When scandium copper oxide (Sc5Cu5O13) (P1, triclinic) is calculated with PBEsol+DMFT, the largest persistent d-electron local moment in the paramagnet is 0.772 Bohr magnetons and the largest unscreened (instantaneous) d-shell local moment is 0.946 Bohr magnetons.

When the (001) surface of CoNi (Pnma) (9.9 Å film) is calculated with PBEsol, the calculated E_gap is 0.00 eV.

When the (001) facet of titanium telluride (Ti2Te3) (C2/m, monoclinic) (film thickness 17.3 Å) is calculated with r2SCAN, the ionization potential (IP) is 4.50 eV.

We ran HSE12s on silver tin chloride (AgSnCl3) (R-3, rhombohedral) and found that its calculated min. direct gap is 3.900 eV.

When Hg_{Al} in Ca2AlGeP (P21/m, monoclinic) (25% Hg-doped) is calculated with r2SCAN, the cell length a is 6.758 Å, the lattice parameter b is 4.201 Å, the lattice constant c is 8.575 Å, the average distance from the impurity site to the 4 nearest atoms is 2.729 Å and the ΔV/V (per-atom volumes) is 2.164 %.

When Va_{Sn}× (site 2 of 4) in tin germanide (Sn2Ge5) (P1, triclinic) (28-atom host supercell) is calculated with r2SCAN+SOC, the mean density of states in a window of roughly ±0.4 eV centred on EF is 0.245 states/eV per atom.

When Br_{S} (site 1 of 2) in ordered PtSSe0.5Te0.5 (P21/m, monoclinic) (substituted fraction x = 1/8) is calculated with rev-vdW-DF2, the mean density of states in a window of roughly ±0.4 eV centred on EF is 0.353 states/eV per atom.

When the (010) facet of cadmium mercury telluride (CdHg2Te3) (Cc, monoclinic) (film thickness 13.8 Å) is calculated with PBEsol+D3 (remark: doubtful: it includes the strain energy of another functional's geometry), the surface energy σ is 0.37 J m-2.

When Zn substituting for Al (next to 3 Ir, 2 Ni and 3 Rh) in IrRhNiAl3 (P3m1) (1 in 18) is calculated with PBEsol (remark: doubtful), the substitution energy is 1.01 eV.

We ran r2SCAN on Pt_{Fe}× in intermetallic Sc2FePt (Fm-3m, cubic) (32-atom supercell, referenced to the pure elements) (remark: doubtful: the cells may be in different spin or electronic states, so their differences needn't come from the stated change) and found that its defect formation enthalpy ΔHf is -3.99 eV.

We ran HSE06 on cesium manganese vanadium chloride (CsMnVCl6) (P312, trigonal) and found that its maximum site-projected spin moment is 4.568 Bohr magnetons.

We ran Stillinger-Weber (force field) on ordered Cd0.8Zn0.2Se (I-4, tetragonal) and found that its G_Hill is 31.25 GPa, its isotropic Young's modulus in the Voigt–Reuss–Hill (VRH) scheme is 79.13 GPa, its C11 is 94.28 GPa, its C12 is 35.77 GPa, its C13 is 39.28 GPa and its C33 is 89.96 GPa.